HSE gives a K2SrP4O12(1 0 0) slab [I-4, No. 82] (O-terminated, with a half-occupied layer of O, P, 3 O, P and O beneath, from the bulk band edges) an electron affinity of 2.76 eV.

r²SCAN gives an ErZnTl(11-21) slab [P63/mmc, No. 194] (terminated by a half-occupied layer of ZnTl, with Er beneath) a mean surface energy of 1.15 J/m² and a mean tensile surface stress averaged over directions of 1.4 N/m.

r²SCAN predicts that a dilute Ru solute in ScPtZn [Cmcm] (remark: it replaces Pt; with a chemical potential of -2.18 eV for the replaced atom) has a heat of solution from its element of -0.35 eV.

HSE gives a Sr4Hf3SnO12(0 0 1) slab [P-1, No. 2] (Sr2O2-terminated, with 2 O and HfSn beneath, from the bulk band edges) an electron affinity of -0.77 eV.

r2SCAN+rVV10 with HSE06 band edges gives Si on P's site in Ba2In5P5 [Pnma] (site 4c at 0.3 0.25 0.12) a transition level above valence band (0/-1) of 0.03 eV and a transition level below conduction band (0/-1) of 0.83 eV.

r2SCAN with HSE06 band edges gives interstitial Si in parawollastonite (CaSiO3) [P21/c] an emission width at 300 K (electron capture at charge +4) of 0.80 eV.

HSE gives sulfur replacing oxygen paired with tantalum replacing hafnium in baddeleyite-type hafnium oxide (remark: a level of S_O–Ta_Hf may be missing) a binding energy (positive if they attract) (Fermi level at mid-gap) of 0.13 eV and a binding energy (positive if they attract) (between neutral defects) of 0.38 eV.

r²SCAN gives a plutonium monosulfide(10-11) slab [R-3m, No. 166] (terminated by a half-occupied layer of S, with Pu beneath) an outer atoms move out from slab middle (S) of -0.07 Å.